DFT results

1. body-centered cubic Au: DFT-PBE density of states within about 0.4 eV of the Fermi level 0.292 states/eV per atom
2. Mg₂InGa₃O₈ (space group R3̄m), neutral interstitial O, 28-atom simulation cell, with respect to the elemental phases: DFT (LDA) (remark: doubtful: it includes the strain energy of another functional's geometry) formation energy 1.25 eV
3. Li₂AuGa (space group F4̄3m), (110) facet, d_slab = 4.4 Å: WC work function 3.05 eV
4. D023 ZrAl3 (space group I4/mmm), (100) surface, 10.0 Å film: DFT (r2SCAN) work function 4.33 eV; vs experiment: ZrAl3 (phase not stated): work function 3.31 eV (1400 K, approximate)
5. CuO (space group P4₂/mmc), (101) facet, d_slab = 5.1 Å: DFT (r2SCAN) (remark: doubtful: it includes the strain energy of another functional's geometry) surface energy 0.72 J/m²
6. HfSnS3Se (space group P3m1), Cl substituting for S (site 2 of 3), 1 in 12: vdW-DF-cx (remark: doubtful) net spin moment of the cell 0.334 μB, largest spin moment on one atom 0.067 μB
7. Pd3PtSe8 (space group R-3): MACE-MPA-0 (machine-learned potential) volume 20.3 Å³ per atom
8. Ru₄IrCu₃Al₆ (space group Amm2), Ga atom occupying an Al lattice site (site 3 of 6), 8.33% Ga doping: DFT-PBEsol density of states within about 0.4 eV of the Fermi level 0.498 states/eV per atom
9. TiSnO₄, (010) slab, ~10 Å thick ({110} of the parent tetragonal lattice), outermost O replaced by Se: DFT-PBE mean distance to the nearest neighbour 2.067 Å, height between the outermost atoms 10.92 Å, distance from a replaced site to the nearest atom of the rest of the film 2.546 Å
10. B20 MnSi, (001) facet, d_slab = 4.5 Å: DFT-PBE density of states within about 0.2 eV of the Fermi level 0.634 states/eV per atom, spin polarisation near the Fermi level -19.40 %, largest spin moment on one atom 2.740 μB
11. AlN (space group Fm3̄m), (110) facet, d_slab = 21.5 Å: DFT (LDA) (remark: doubtful: it includes the strain energy of another functional's geometry) surface energy 3.83 J/m²
12. LiPN2 (space group I-42d), (110) surface, 8.1 Å film: HSE06@PBE calculated band gap 4.38 eV